DFT results

- bare wurtzite ZnO(10-10), F atom (in F5Mo; bonded to Mo; F-Mo 1.85 Å; one of 2 alike) of reacted MoF6 (split into F5MoO (with O from the slab, on Zn) and F (on Zn)), coverage 0.75 per nm²: r2SCAN on r2SCAN+rVV10 geometries (remark: other products may be lower) Bader charge of F (ground state) -0.58 e, range of the initial-state F 1s shifts over the like atoms (highest less lowest) 0.06 eV
- AlN(0001), with three F for every four top Al atoms, surface F atom (bonded to Al; 0.1 Å below the adsorbate-free surface's top heavy atom; one of 4 alike) beside intact adsorbed BCl3, coverage 1.00 per nm²: r2SCAN on r2SCAN+rVV10 geometries (remark: the slab has an unscreened polarization field; a bond of the surface opens) Bader charge of F (ground state) -0.85 e, Bader charge of F (with the core hole, counting its charge) -0.01 e, range of the initial-state F 1s shifts over the like atoms (highest less lowest) 0.32 eV
- amorphous Al2O3 film with TaN(001) top and bottom electrodes and 4.8 × 10¹⁴ cm⁻² of extra oxygen, added F atom (bonded to 1 Al at 1.71 Å and 1 Ta at 2.18 Å with an angle of 141°; 2.0 Å into the amorphous Al2O3 from the electrode's outer plane) at interstitial F (2.0 Å into the amorphous Al2O3 from the electrode's outer plane) in a stack: r2SCAN (remark: one small model of the interface; the stack has a lower, rebuilt form) Bader charge of F (ground state) -0.87 e, gain of electrons on the atom with a core hole (in the bands within about 1 eV of the Fermi level) 0.00
- an extra F atom in amorphous W2C, in one cell, at the highest saddle of the easiest endless path, with nearby atoms W 1.98, W 2.07, W 2.11 Å away: r2SCAN (remark: a learned potential made the glass) Bader charge of F -0.81 e, rough partial volume of F 12.5 Å³, largest displacement of a host atom (one of W) 0.51 Å
- hydroxylated monoclinic HfO2(-111), with 2.3 terminal OH and 2.3 bridging OH per nm², F atom (bonded to S; 2.6 Å above the adsorbate-free surface's top heavy atom) of intact adsorbed SF4, coverage 0.76 per nm²: r2SCAN on r2SCAN+rVV10 geometries (remark: partly dissociated, with a bond stretched by over 18%; at best metastable, as a reacted form is lower) Bader charge of F (ground state) -0.66 e, Bader charge of F (with the core hole, counting its charge) 0.05 e, adsorbate's gain of Bader electrons with the core hole (which overstates the charge transfer) 0.28
- anatase TiO2(101) fluorinated to 5.2 terminal and 5.2 bridging F per nm², surface F atom (bonded to Ti, and to Mo of the adsorbate; level with the adsorbate-free surface's top heavy atom) beside reacted MoO2Cl2 (turned into Cl2FMoO2 (with F from the slab, on F and Ti)), 0.86 nm⁻² coverage: r2SCAN on r2SCAN+rVV10 geometries (remark: other products may be lower) Bader charge of F (ground state) -0.68 e, Bader charge of F (with the core hole, counting its charge) 0.00 e
- monoclinic-phase HfO2(010) between two Pt(111) electrodes, added F atom (bonded to 2 Hf at 2.11 to 2.35 Å with an angle of 144°; 2.4 Å into the monoclinic HfO2(010) from the electrode's outer plane) at F on O's site (2.4 Å into the monoclinic HfO2(010) from the electrode's outer plane) in a stack: r2SCAN (remark: one small model of the interface) Bader charge of F (ground state) -0.80 e, gain of electrons on the atom with a core hole (in the bands within about 1 eV of the Fermi level) -0.01
- O4 Si1 Zr1 [I4_1/amd, #141], Al-F pair (Al_Si–F_O), charge 0, atom: F with 1 Al at 1.76 Å and 2 Zr at 2.21 to 2.44 Å, part of the defect: r2SCAN Bader charge of F (ground state) -0.85 e
- bare α-Al2O3(0001), F atom (in F4W; bonded to W, and to Al of the surface; one of 2 alike) of the adsorbed product of the step WF5* → WF4* + F* (earlier: WF6 dissociates at its bond to F), coverage 0.73 per nm²: r2SCAN on r2SCAN+rVV10 geometries (remark: the product may have lower forms) Bader charge of F (ground state) -0.78 e, Bader charge of F (with the core hole, counting its charge) -0.02 e, adsorbate's gain of Bader electrons with the core hole (which overstates the charge transfer) 0.31
- hydroxylated β-Ga2O3(010), with 5.8 terminal OH and 5.8 bridging OH per nm², F atom (bonded to Mo; F-Mo 1.83 Å; one of 2 alike) of intact adsorbed MoF6, coverage 0.73 per nm²: r2SCAN on r2SCAN+rVV10 geometries (remark: at best metastable, as a reacted form is lower; a bond of the surface opens; less sure, as electrons probably drifted into a level that the hole pulls down) Bader charge of F (with the core hole, counting its charge) 0.05 e, adsorbate's gain of Bader electrons with the core hole (which overstates the charge transfer) 0.45
- adsorbate-free hexagonal La2O3(0001), F atom (bonded to Mo, and to 2 La of the surface; one of 2 alike) of intact adsorbed MoF6, 0.83 nm⁻² coverage: r2SCAN on r2SCAN+rVV10 geometries (remark: partly dissociated, with a bond stretched by over 18%; at best metastable, as a reacted form is lower; a bond of the surface opens) Bader charge of F (ground state) -0.75 e, range of the initial-state F 1s shifts over the like atoms (highest less lowest) 0.23 eV